Simulation summary

| crystal | space group | system | theory | remark | result |
|---|---|---|---|---|---|
| amorphous multicomponent oxide with In, Ga and Zn cations in a mole ratio of 2:1:1 | - | O atom (bonded to 3 In and 1 Zn at 1.98 to 2.48 Å), quenched, defect-free, sample ID 3 | HSE06 on r2SCAN geometries | such values missed their lab check; a learned potential made the glass; the sign means little, as η is near 1 | ¹⁷O QCC (C_Q) 0.97 MHz |
| Ti3Si | P4_2/n, no. 86 | - | optB88-vdW//rev-vdW-DF2 | - | formation enthalpy -0.46 eV/atom |
| gaseous Mn(MeCp)2 | - | - | PBE0-D3(BJ) | a ground state's spin is unsure | energy of the sextet relative to the doublet -18.4 kJ/mol |
| TiN | Fm-3m, no. 225 | uniaxial strain εzz, z ⊥ (111), εxx = εyy = εxy = 0 | r2SCAN | past the first instability in r2SCAN | Cauchy stress at 33% tensile strain 97.0 GPa; Cauchy stress at 36% tensile strain 100.1 GPa; Cauchy stress at 39% tensile strain 102.3 GPa; Cauchy stress at 42% tensile strain 103.6 GPa; Cauchy stress at 45% tensile strain 104.1 GPa; Cauchy stress at 48% tensile strain 103.6 GPa |
| monoclinic HfO2 | P21/c | Al on Hf's site next to N on O's site, charge -1, spin 1/2, on the O site with 3 Hf at a mean 2.08 Å, about C1 symmetry, nucleus: O with 3 Hf at 2.03 to 2.14 Å, 2.95 Å from the atom with the most spin | r2SCAN on HSE06 geometries | this charge is never the stable one; in a test radical the isotropic part was over 25% off the all-electron value | ¹⁷O isotropic hyperfine coupling constant -6.67 MHz; b(¹⁷O) in A∥ = a + 2b -4.08 MHz |
| alpha-Al2O3 | R-3c, no. 167 | oxygen divacancy (V_O–V_O), charge +1, spin 1/2, about Ci symmetry, nucleus: Al with 4 O at 1.85 to 1.97 Å, 3.27 Å from the atom with the most spin, mean of 2 alike | PBEsol on HSE06 geometries | the isotropic part lacks core polarization | ²⁷Al Fermi contact coupling A_iso -38.6 MHz; b(²⁷Al) = (A∥ − A_iso)/2 9.32 MHz |
| AlN | - | interstitial boron (B_i), [defect] = 1×10²⁰ cm⁻³, q = +1, ignoring scattering from mobile carriers | r2SCAN + T-matrix and Boltzmann transport | this method missed its lab check on dopants that give free carriers; the defect's scattering is probably a little low | average phonon-defect scattering rate at 2 THz due to force-constant changes only 0.53 ns⁻¹; average phonon-defect scattering rate at 3 THz due to force-constant changes only 3.3 ns⁻¹; average phonon-defect scattering rate at 4 THz due to force-constant changes only 16 ns⁻¹; average phonon-defect scattering rate at 6 THz due to force-constant changes only 210 ns⁻¹; average phonon-defect scattering rate at 8 THz due to force-constant changes only 120 ns⁻¹; average phonon-defect scattering rate at 12 THz due to force-constant changes only 94 ns⁻¹ |
| rutile SnO2 | P42/mnm | C migration by the interstitial mechanism, path: the lowest for long-range travel along one line, charge +4 | r2SCAN | not checked against measurements | diffusion energy barrier 0.85 eV |